DFT results

Crystal	Case	Method	Remark	Average ICOHP of the S-Ti bonds for added S coordinated to 3 Ti [eV]	Average covalent bond order ICOBI between S and Ti for newly added S bonded to 3 Ti
initially bare rutile TiO2(110), after replacing 7.8 O per nm² by S	1.15 nm² cell	r2SCAN+rVV10	from a provisional projection; sensitive to the slab's thickness	-3.11	0.65